formula	symmetry	system	functional	remark	result
(110)-oriented MgNi2Al surface	No. 225	10.3 Å slab	DFT (LDA)	-	work function 4.18 eV
In3Al4As7	No. 8	neutral interstitial H atom, 42-site supercell, all Δμ = 0 relative to the elemental phases	DFT-r2SCAN	-	formation energy 1.69 eV
La2ScAg	No. 99	-	r2SCAN+SOC	doubtful: it includes the strain energy of another functional's geometry	formation energy -0.09 eV per atom
RhGeTe	Pbca	(001) surface, 11.5 Å film	DFT-r2SCAN	-	mean distance to the nearest neighbour 2.485 Å; distance between the film's outermost nuclei 9.957 Å; shortest distance between two atoms 2.355 Å
Pt8AgAu	No. 10	-	PET-OMat-S (machine-learned potential)	-	bulk modulus 213 GPa
delta-AuSn	P63/mmc	Re substituting for Sn, 1 in 16	DFT-r2SCAN	-	density of states within about 0.4 eV of the Fermi level 0.374 states/eV per atom; spin polarisation near the Fermi level -3.48 %; largest spin moment on one atom 2.652 μB
(110)-oriented Y5Te surface	No. 123	13.4 Å slab	DFT-PBEsol	-	density of states within about 0.2 eV of the Fermi level 1.403 states/eV per atom
BaZnOS	No. 29	-	r2SCAN+D4	-	theoretical smallest direct gap 2.324 eV
Sc2PTe2	R-3m	sheet, 3 layers	vdW-DF-C09	-	work function 5.59 eV
RhIn2S4	No. 74	substitutional P on the S site (next to 3 In and 1 Rh), 1 out of 16	HISS+SOC	-	density of states within about 0.4 eV of the Fermi level 0.225 states/eV per atom
PdTeI	No. 131	substitutional Cu on the Pd site, 1 out of 8	PET-OMat-S (machine-learned potential)	-	substitution energy 0.89 eV
(100)-oriented RhAg2F8 surface	No. 12	4.8 Å slab	DFT-PBEsol	-	work function 7.05 eV
(110)-oriented CsCl-type NpAs surface	No. 221	12.1 Å slab	MS-PBEl	-	work function 3.63 eV
Ni2GaGeO6	R3	Fe substituting for Ga, 1 in 4	DFT-PBEsol	-	substitution energy 1.91 eV
NbRh2Al	P4/mmm	(110) surface, 8.1 Å film	DFT (LDA)	-	density of states within about 0.2 eV of the Fermi level 0.833 states/eV per atom
HfCu2	P6/mmm	(11-20) surface, 10.6 Å film	DFT-PBEsol	-	surface energy 2.25 J/m²
Ge3Si2C	I-4m2	(100) surface, 3.7 Å film, hydrogen-capped	DFT-HSE06	-	ionization energy 4.86 eV
Ag2HgSnS2Se2	No. 42	-	SevenNet-0 (machine-learned potential)	-	formation energy -0.24 eV per atom
Hf2CoNiSi4	No. 6	-	DFT-r2SCAN	-	volume 13.7 Å³ per atom
Ca2PtSi	No. 160	-	DFT (LDA)	-	density of states within about 0.4 eV of the Fermi level 0.661 states/eV per atom
(11-20)-oriented InAl3PAs3 surface	No. 156	10.1 Å slab	DFT-HSE06	-	ionization energy 5.66 eV
Rh18BiP11	No. 5	-	HISS	-	density of states within about 0.4 eV of the Fermi level 0.256 states/eV per atom
Ca5Au2Sn	No. 69	neutral Sn vacancy, 32-site supercell, all Δμ = 0 relative to the elemental phases	DFT-HSE06	doubtful: it includes the strain energy of another functional's geometry	formation energy 2.26 eV
InGaS3	P61	Ir substituting for In, 1 in 6	DFT-PBEsol	-	substitution energy 1.94 eV